Simulation summary

Crystal; Space group; Case; Method; Remark; Result
gallium antimonide; #216; recoil event initiated on the gallium sublattice, 6.91 eV transferred to an atom coordinated to 4 Sb, single event, 144 atoms per cell, 0 K, initial momentum along [0.34 0.92 -1], 49° off the direction to a bonded atom, Ga lying 4.2 Å downrange at a lateral offset of 1.1 Å; DFT (r2SCAN); not checked against measurements; potential energy over the perfect crystal's (at the trajectory's highest frame) 6.28 eV
reaction CH3* → CH2* + H* on Ni-terminated δ-Ni2Si(100) (axes b < a < c) precovered with 7.6 CH3 per nm²; -; 1.05 nm² of surface per periodic cell; harmonic transition-state theory on optB88-vdW//rev-vdW-DF2; "the same calculation in rev-vdW-DF2 missed its lab check on clean surfaces' barriers; the layer rearranges into a higher form than its reference, and a lower one may exist; the search may have missed a lower arrangement of the layer"; "log10 of the forward rate constant in s⁻¹ (200 °C) 7.1; log10 of the forward rate constant in s⁻¹ (300 °C) 8.2; log10 of the forward rate constant in s⁻¹ (400 °C) 8.9; log10 of the backward rate constant in s⁻¹ (300 °C, per site at unit coverages) 10.6"
gas-phase dissociative electron attachment e⁻ + ZrCl2(OMe)2 → ZrCl2(OMe)⁻ + OCH3; -; -; CCSD(T)//ωB97X-D3(BJ); not checked against measurements; thermochemical threshold energy at 0 K 4.02 eV
amorphous In-Ga-Zn-O (In:Ga:Zn = 2:1:3); -; "Ga atom (bonded to 5 O; 2.71 Å from the defect) at interstitial H (charge +1; as a hydroxyl; nearest metals Zn at 2.4 Å, Zn at 2.5 Å, In at 2.5 Å, Ga at 2.7 Å and In at 2.7 Å)"; DFT (r2SCAN); "not checked against measurements; a learned potential made the glass; includes a lasting rearrangement of the glass; without the cell's charged background, about 0.2 eV higher per unit of positive charge; with the core hole its sign may differ"; "initial-state Ga 1s binding-energy shift (relative to its element's mean in the defect-free film) 0.08 eV; initial-state Ga 1s binding-energy shift (relative to the same atom without the defect) 0.01 eV"
TiAlN2; #141; B bound to the N vacancy, B adjacent to 3 Ti and 3 Al; DFT (r2SCAN); -; "Bader charge of B -2.39 e; Bader volume of B 14.1 Å³"
MgZnO2; #26; Ta on the Zn site, alloy with ordered site occupancies; DD-RSH-CAM; "spin-orbit coupling matters here, and is left out; less sure for a partly filled d or f shell; a lower state may be missing; the host's gap may be too wide"; "transition level above valence band (+3/+2) 4.47 eV; transition level below conduction band (+3/+2) 1.26 eV; transition level above valence band (+2/+1) 4.87 eV; transition level below conduction band (+2/+1) 0.86 eV"
Nd-doped polar orthorhombic ZrO2 (Pca2₁) with Nd on 6.25% of cation sites and charge-compensating vacancies on 1.56% of O sites; -; Zr30Nd2O63 SQS (one configuration), (111) film strained biaxially by +2%, collective polarization reversal, anions crossing the cation planes, Pbcm-mediated; DFT (PBEsol); "the same calculation in r2SCAN+rVV10 missed its lab check; real films switch at far lower fields"; "intrinsic coercive field from the path's steepest slope (forward) 16.5 MV/cm; intrinsic coercive field from the path's steepest slope (backward) 15.3 MV/cm"
β-Si3N4(0001) with 6.0 F and 6.0 NH per nm²; -; "O atom (bonded to C and Hf; accepting an H bond from N; one of 4 alike) of intact adsorbed Hf(OMe)4, coverage 0.67 per nm²"; r2SCAN on r2SCAN+rVV10 geometries; at best metastable, as a reacted form is lower; "Bader charge of O (ground state) -1.22 e; Bader charge of O (with the core hole, counting its charge) -0.70 e; adsorbate's gain of Bader electrons with the core hole (which overstates the charge transfer) 0.07; range of the initial-state O 1s shifts over the like atoms (highest less lowest) 0.40 eV"
baddeleyite (zirconium dioxide); -; Pd on the Zr site, charge +2, spin 1, about C1 symmetry, nucleus: O with 1 Pd at 1.99 Å and 2 Zr at 2.33 to 2.45 Å, with the most spin; r2SCAN on HSE06 geometries; "a lower, rearranged state exists; in a test radical the isotropic part was over 25% off the all-electron value"; "isotropic ¹⁷O hyperfine coupling a -49.6 MHz; axial ¹⁷O hyperfine coupling b (A∥ = a + 2b) -52.9 MHz"
bare Mo(110); -; "band of the in-plane vibration of H bonded to three Mo (mixed with the up-and-down vibration of H bonded to three Mo; the 2nd highest in wavenumber of 3 such; one mode per cell) at the reacting site after the step SiH3* → SiH2* + H* (earlier: SiH4 dissociates at its bond to H), 1.1 nm² cell"; DFT (PBEsol); "such values missed their lab check in r2SCAN+rVV10; the product may have lower forms"; harmonic wavenumber 845 cm-1
oxidation of the Ge-Ge bond of cluster-model germanium, GeH2(OH)-GeH3, by H2O2 with added HF in water; -; 3 extra explicit H2O, preassociated etchant at 1 mol/L, multistep oxidation; ωB97M-V/SMD//B3LYP-D4; "this method missed its lab check; probably too high, as this functional overestimates saddles with a long O-O bond; ωB97M-V's barriers for Ge and SiGe are far above those from measured etch rates"; "Gibbs energy barrier at 25 °C (largest rise from the reactants or any minimum reached first) 124.2 kJ/mol; log10 of the Eyring rate per bond in s⁻¹ (25 °C, 1 mol/L of preassociated etchant) -9.0"
amorphous In-Ga-Zn-O (In:Ga:Zn = 1:4:1); -; "O atom (bonded to 2 Ga; 2.99 Å from the defect) at an O vacancy holding one H (charge -1; as H on metal; the missing O was bonded to 2 Ga and 1 Zn; nearest metals Ga at 1.3 Å, Ga at 1.7 Å, Zn at 2.1 Å, Ga at 3.0 Å and Ga at 3.5 Å)"; LAK on r2SCAN geometries; "such values missed their lab check; a learned potential made the glass; metals trap two of the electrons, and in HSE06 such forms are almost never as stable as charge +1"; quadrupole coupling C_Q of ¹⁷O -4.69 MHz
interstitial O near the interface of amorphous HfO2 on amorphous InGaZnO4; -; 4.5 Å into the amorphous InGaZnO4 from interface 2, bonded to 2 O at charge +2, bonded to 1 In + 2 Zn at charge -2; hybrid DFT (HSE06); "one site in one model; the defect moves or rebonds away from this site; its depth differs with its charge"; "net spin moment (charge state -2) 0.00 μB; length of the O atom's shortest bond, to Zn (charge state -2) 1.877 Å; intrinsic atomic orbital (IAO) charge of the O atom (charge state -2) -1.16 e"
IGZO; #10; complex of the F interstitial and Li on the Zn site, ordered cation arrangement, net magnetization 1 μB (q = -1), 0 μB (q = -2); HISS; "the pair isn't bound at some charges; from an extrapolated curve; such barriers missed their lab check, and real ones can be far lower"; classical capture barrier from the configuration-coordinate curves (hole capture at charge -2) 0.13 eV
cobalt; #225; interstitial C paired with Ti substituting for Co, 108-site supercell, pair separation 3.92 Å, 1 common host neighbor, C coordinated by 6 Co; RPBE on rescaled r2SCAN geometries; not checked against measurements; binding energy (positive if they attract) -0.020 eV
α-aluminum oxide; #167; Mg on the Al site, charge +1, spin 1, about C1 symmetry, nucleus: Al with 6 O at 1.83 to 1.99 Å, 6.6 Å from the atom with the most spin; PBEsol on HSE06 geometries; the isotropic part lacks core polarization; "isotropic ²⁷Al hyperfine coupling a -7.72 MHz; axial ²⁷Al hyperfine coupling b (A∥ = a + 2b) 0.19 MHz"
the gas-phase oxidative addition Pt(CH3)2(CO)2 + Si2H6 → Pt(SiH3)2(CH3)2(CO)2; -; -; PBE0-D3(BJ)//ωB97X-D3(BJ); the same calculation in ωB97M-V missed its lab check on activation energies; activation enthalpy at 298 K (from separated reactants, singlet path) 79.0 kJ/mol
OCH2CF3⁻ formation from AlCl2(OCH2CF3) by gas-phase DEA with loss of neutral AlCl2; -; -; CCSD(T)//ωB97X-D3(BJ); not checked against measurements; thermochemical threshold energy at 0 K 2.62 eV
o-hafnia; #29; complex of La on the Hf site and La on the Hf site, lowest formation energy configuration for each q; hybrid DFT (HSE06); not checked against measurements; "relaxation volume (charge 0) 27.2 Å³; slope of the formation energy with tensile biaxial strain in the (001) plane (charge 0) -497 meV/%; slope of the formation energy with tensile strain under uniaxial stress along [100] (charge 0) -140 meV/%"
one O atom on free-standing graphene with a divacancy whose 4 rim atoms are replaced by O; -; at the top of the permeation barrier; r2SCAN+rVV10; "bonds of the sheet break open; changing places with one of the sheet's atoms may be far easier; changing places with one of the sheet's atoms is probably far easier"; net spin moment 0.00 μB
alpha-quartz germania; -; interstitial Au diffusion, path: the lowest for long-range travel along one line, charge +1; DFT (r2SCAN); "a rival form or path lies close; not checked against measurements"; "lowest principal value of the saddle's elastic dipole less the ground state's orientation average (positive if it expands the crystal) -3.9 eV; middle principal value of the saddle's elastic dipole less the ground state's orientation average (positive if it expands the crystal) 1.4 eV; highest principal value of the saddle's elastic dipole less the ground state's orientation average (positive if it expands the crystal) 5.1 eV"
alpha-quartz SiO2; P3221; S on O's site next to a vacancy of Si, charge +1, spin 1/2, about C1 symmetry, nucleus: O with 1 Si at 1.59 Å, 2.07 Å from the atom with the most spin; r2SCAN on HSE06 geometries; "this charge is never the stable one; in a test radical the isotropic part was over 25% off the all-electron value"; "isotropic ¹⁷O hyperfine coupling a -118 MHz; axial ¹⁷O hyperfine coupling b (A∥ = a + 2b) -46.6 MHz"
polar orthorhombic (Pca21) ZrO2 with Sr on 3.12% of the cation sites and W on 3.12% of the cation sites; -; stress-free, one quasi-random Zr30SrWO64 cell, uniform polarization reversal with the polar and spacer layers swapping roles; DFT (PBEsol); "the same calculation in r2SCAN+rVV10 missed its lab check; real films switch at far lower fields"; "intrinsic coercive field from the path's steepest slope (forward) 8.2 MV/cm; intrinsic coercive field from the path's steepest slope (backward) 7.7 MV/cm"
N-on-O substitutional defect near the amorphous SiO2/amorphous InGaZnO4 heterointerface; -; 6.5 Å into the amorphous InGaZnO4 from interface 1, at a site bonded to 1 Ga + 1 In + 1 Zn, Fermi level at the VBM of amorphous InGaZnO4, against N2 molecules and O2 molecules; HISS; "one site in one model; includes a wider rearrangement of the stack; not converged with the cell's size; an unsure charge correction; not checked against measurements"; "formation energy (charge +4) -7.03 eV; formation energy (charge +3) -3.58 eV"